silica (SiO2) (#180), +2% (10-10) biaxial strain by DFT (LDA) => strain energy Es 6.291 meV per atom, average in-plane stress (tensile positive) 3.771 GPa
HgZnSe2 (#156), +1% biaxial (0001) strain at constant perpendicular cell length by DFT-PBEsol => strain energy Es 1.735 meV per atom, average in-plane stress (tensile positive) 1.168 GPa